First-principles data

## Ni₄PdCoFe₂ (No. 123)
SevenNet-0 (machine-learned potential) results
polycrystalline shear modulus in the Voigt-Reuss-Hill approximation: 42.41 GPa
VRH Young's modulus: 117.5 GPa
C11: 196.6 GPa
C12: 180.2 GPa
C13: 139.5 GPa
C33: 218.5 GPa

## InCdSbSe (No. 160)
rMS-RPBEl results
formation energy from the elements: -0.31 eV atom⁻¹

## Cd₃Cu₂Mn₃ (No. 71)
r2SCAN results
volumetric mass density: 7.975 g/cm3
average nearest-neighbor distance ⟨dNN⟩: 2.721 angstrom
unit-cell edge length a: 4.164 angstrom
unit-cell parameter b: 4.202 angstrom
Cd-site bond length averaged over the 12 nearest neighbours: 2.891 angstrom

## CuAuPt₄Co₂ (No. 99)
PET-OMat-S (machine-learned potential) results
C44: 65.91 GPa
ν (Hill average): 0.345
vL (polycrystal): 4.018 km/s
transverse elastic wave velocity in the polycrystal: 1.955 km/s
Debye temperature from elastic constants: 268.9 K

## Cd₂MgF₆ (No. 162), lattice fixed to that of MgZn₂F₆
PBEsol results
calculated direct band gap: 4.492 eV

## η-Sn₄Au (No. 68), +1.8% [001]/[100] shear strain
vdW-DF3-opt2 results
density of states within about 0.2 eV of the Fermi energy: 0.453 states/eV per atom

## NiCo₂W (No. 123), uniaxial strain ε = +2.4% along [001]
r²SCAN+rVV10 results
remark: doubtful: the average over energy may be far from the value at the Fermi level itself, and can even change the other way
density of states within about 0.2 eV of the Fermi energy: 0.535 states/eV per atom

## RuGe (Pnma)
r2SCAN results
density of states within about 0.2 eV of the Fermi energy: 0.774 states/eV per atom

## Al₃In₃Sb₂As₄ (No. 156)
MS1 results
electron effective mass: 0.05 m₀

## NiMnSb₂ (No. 164)
r2SCAN results
remark: not the ground state
volumetric mass density: 7.622 g/cm3
average nearest-neighbor distance ⟨dNN⟩: 2.651 angstrom
unit-cell edge length a: 4.081 angstrom
unit-cell edge length c: 5.394 angstrom
Ni-site bond length averaged over the 8 nearest neighbours: 2.651 angstrom

## PtPdSi₂ (No. 99), uniaxial strain ε = +1% along [100]
PBEsol results
density of states within about 0.2 eV of the Fermi energy: 0.188 states/eV per atom
average Fermi velocity: 7.351 10⁵ m/s
ΔE vs. the undeformed cell: 0.488 meV per atom
uniaxial normal stress (compression negative): 1.033 GPa

## MgAu₄Ca₅ (No. 123)
r2SCAN results
volumetric mass density: 6.718 g/cm3
average nearest-neighbor distance ⟨dNN⟩: 3.145 angstrom
unit-cell edge length a: 3.649 angstrom
Mg-site bond length averaged over the 14 nearest neighbours: 3.601 angstrom